Computed values

| crystal | case | functional | remark | result |
|---|---|---|---|---|
| hexafluoroacetylacetone (enol) adsorbed on bare C54-TiSi2(001) | coverage 0.64 per nm², intact | rev-vdW-DF2 | the thin slab distorts; the surface is metastable, as it has a lower form | shortest bond from adsorbate O to surface Ti 1.92 Å |
| SiMe3(OMe) adsorbed on TiN(111), with a full layer of O in the places of the next N | coverage 1.08 per nm², intact | r2SCAN+rVV10 | an idealized termination; a bond of the surface opens | shortest bond from adsorbate O to surface Ti 2.01 Å; largest change in Si-O bond length on adsorption 0.091 Å; largest change in C-O bond length on adsorption 0.043 Å; largest change in Si-C bond length on adsorption -0.021 Å |
| RuO₄ adsorbate on a clean TiO₂(101) substrate (anatase phase) | coverage 0.86 per nm², intact | r2SCAN+rVV10 | - | shortest bond from adsorbate O to surface Ti 2.45 Å; largest change in Ru-O bond length on adsorption 0.016 Å |